r²SCAN predicts that a neutral Mg-on-Cu antisite in CaMg2Cu2 in C2/m (45-atom cell, from the pure elements) has an E_form of 0.76 eV.

GGA-PBEsol gives a neutral P-on-Ge antisite in tetragonal germanium phosphide in I4mm (32-atom cell, P-rich growth conditions) an E_form of 0.14 eV.

GGA-PBEsol predicts that a neutral Pt-site vacancy (site 1 of 5) in Pt₅Co in Amm2 (36-atom cell, Co-rich growth conditions) has an E_form of 1.15 eV.

r²SCAN gives a neutral Mg-on-Al antisite in Al₂Mg₂Se₃Te₂ in P3̄m1 (63-atom cell, chemical potentials of the pure elements) (remark: doubtful: it includes the strain energy of another functional's geometry) an E_form of 0.50 eV.